First-principles data

* IrRhV$_{3}$ [Cmmm, orthorhombic]: PBEsol density of states within about 0.4 eV of the Fermi level 0.985 states/eV per atom, energy of mixing from V3Rh2 and V3Ir2 in the I4/mmm structure -4.426 meV/atom
* L12 TiPt3 [Pm-3m], Ir substituting for Pt, 1 in 24: PBEsol density of states within about 0.4 eV of the Fermi level 0.633 states/eV per atom
* Pd$_{4}$RhSc$_{5}$ [P4/mmm, tetragonal], neutral Sc$_{Pd}$ (14-fold site), 40-atom cell: PBEsol density of states within about 0.4 eV of the Fermi level 0.767 states/eV per atom
* Sn$_{5}$Te$_{7}$ [P-3m1, trigonal]: HSE12s density of states within about 0.4 eV of the Fermi level 0.439 states/eV per atom
* AlGa$_{6}$La$_{8}$Tl [Fmm2, orthorhombic]: PBEsol density of states within about 0.4 eV of the Fermi level 1.120 states/eV per atom, energy of mixing from La4Ga3Al and La4Ga3Tl in the Pmm2 structure 1.301 meV/atom
* Co$_{3}$Ni [P-6m2, hexagonal], Fe$_{Co}$ (next to 9 Co and 3 Ni), 3.7% Fe: PBEsol density of states within about 0.4 eV of the Fermi level 1.010 states/eV per atom, spin polarisation near the Fermi level -59.26 %, net spin moment of the cell 50.63 μB, largest spin moment on one atom 2.517 μB
* SZr [P4/nmm, tetragonal]: LDA density of states within about 0.4 eV of the Fermi level 0.621 states/eV per atom
* Ca2TiIr3 [P63/mmc], Ta substituting for Ti, 1 in 6: LDA density of states within about 0.4 eV of the Fermi level 0.662 states/eV per atom
* Se$_{3}$Sn$_{3}$Te [P2$_{1}$/m, monoclinic]: SOGGA density of states within about 0.4 eV of the Fermi level 0.375 states/eV per atom
* Al$_{4}$ScY$_{5}$ [P4/mmm, tetragonal], neutral Vac$_{Sc}$, 40-atom cell: vdW-DF2 density of states within about 0.4 eV of the Fermi level 0.785 states/eV per atom
* AgAl$_{3}$Ge$_{2}$Y$_{3}$ [P31m, trigonal]: optPBE-vdW density of states within about 0.4 eV of the Fermi level 0.419 states/eV per atom
* Co$_{4}$HfZn$_{2}$Zr$_{3}$ [C2, monoclinic]: r2SCAN density of states within about 0.4 eV of the Fermi level 0.834 states/eV per atom, energy of mixing from Hf2Co2Zn and Zr2Co2Zn in the Immm structure 1.249 meV/atom
* Al$_{4}$PtRu$_{3}$ [R-3m, rhombohedral], neutral Al$_{Ru}$ (8-fold site), 32-atom cell: r2SCAN density of states within about 0.4 eV of the Fermi level 0.187 states/eV per atom
* MoTa$_{7}$ [Pmmm, orthorhombic]: HISS density of states within about 0.4 eV of the Fermi level 0.871 states/eV per atom
* ordered Sn$_{0.6}$Ge$_{0.3}$Si$_{0.1}$ [Cm, monoclinic]: BLYP density of states within about 0.4 eV of the Fermi level 0.120 states/eV per atom
* Co$_{4}$Hf$_{2}$ScSi$_{4}$ [C2/m, monoclinic], neutral Hf$_{Co}$, 33-atom cell: r2SCAN density of states within about 0.4 eV of the Fermi level 0.516 states/eV per atom
* HfMo$_{3}$Se$_{2}$Te$_{6}$ [P3m1, trigonal], As$_{Te}$ (site 5 of 6), 1 in 24: rev-vdW-DF2 density of states within about 0.4 eV of the Fermi level 0.313 states/eV per atom
* L12 Ni3Ge [Pm-3m], Sc substituting for Ni, 1 in 24: r2SCAN density of states within about 0.4 eV of the Fermi level 0.572 states/eV per atom
* Ge$_{6}$MgRh$_{4}$ [I-42m, tetragonal]: r2SCAN+SOC density of states within about 0.4 eV of the Fermi level 0.205 states/eV per atom
* TaNbMoMn [F-43m]: PBEsol density of states within about 0.4 eV of the Fermi level 0.680 states/eV per atom
* Al$_{4}$ScY$_{3}$ [P4/mmm, tetragonal], Sn$_{Al}$ (8-fold site), 1 in 16: OFR2 density of states within about 0.4 eV of the Fermi level 0.554 states/eV per atom
* AgSn2 [I4/mmm], neutral Sn-on-Ag antisite, 27-atom cell: HSE03 density of states within about 0.4 eV of the Fermi level 0.371 states/eV per atom
* PdSb$_{3}$Zr$_{2}$ [P-4m2, tetragonal]: HSE06 density of states within about 0.4 eV of the Fermi level 0.407 states/eV per atom
* Cu$_{3}$Fe$_{4}$O$_{12}$Tm [Im-3, cubic]: PBEsol density of states within about 0.4 eV of the Fermi level 0.792 states/eV per atom, spin polarisation near the Fermi level -50.31 %, largest spin moment on one atom 1.700 μB
* CoFe$_{2}$Sn$_{3}$ [Cmmm, orthorhombic], Ga$_{Co}$, 1 in 6: r2SCAN density of states within about 0.4 eV of the Fermi level 0.611 states/eV per atom, spin polarisation near the Fermi level -30.44 %, net spin moment of the cell 37.49 μB, largest spin moment on one atom 2.725 μB
* Mg$_{9}$Si$_{5}$ [P6$_{3}$/m, hexagonal], In$_{Si}$ (site 3 of 3), 1 in 10: PBEsol density of states within about 0.4 eV of the Fermi level 0.198 states/eV per atom
* GaLa$_{3}$O [P4/mmm, tetragonal], neutral H$_{i}$, 25-atom cell: PBEsol density of states within about 0.4 eV of the Fermi level 0.819 states/eV per atom
* Pt$_{4}$ScSr$_{2}$Zn$_{3}$ [P-4m2, tetragonal], neutral Zn$_{Sc}$, 40-atom cell: vdW-DF3-opt2 density of states within about 0.4 eV of the Fermi level 0.395 states/eV per atom
* AlAsIn$_{5}$N$_{5}$ [P1, triclinic]: r2SCAN density of states within about 0.4 eV of the Fermi level 0.062 states/eV per atom
* ordered In$_{0.6}$Ga$_{0.4}$Te [C2/m, monoclinic]: HISS density of states within about 0.4 eV of the Fermi level 0.351 states/eV per atom
* Cu$_{10}$HfY [Pmmm, orthorhombic], neutral Hf$_{Cu}$ (site 3 of 5), 24-atom cell: PBEsol density of states within about 0.4 eV of the Fermi level 0.557 states/eV per atom
* ZrWN [P4/nmm], neutral Zr vacancy, 24-atom cell: r2SCAN+D3(BJ)-ATM density of states within about 0.4 eV of the Fermi level 0.745 states/eV per atom